Compound, System, Functional, Remark, Result
the reaction O2* → 2 O* on Pt(111), -, RPBE//rev-vdW-DF2, -, "forward barrier E_a,fwd, referenced to the adsorbed reactant 0.35 eV; transition-state energy referenced to the vapour-phase reactant 0.33 eV"
reaction Co(iPr-dad)2(g) + 3/2 Al(CH3)2Cl(g) → CoAl(s) + 1/2 AlCl3(g) + 23/6 CH3CHCH2(g) + 4 HCN(g) + 7/2 CH4(g), "iPr-dad: 1,4-diisopropyl-1,4-diazabutadiene", ωB97M-V with measured sublimation enthalpies and rev-vdW-DF2's formation energy of the solid, this method missed its lab check, ΔH_rxn(298 K) 3.52 eV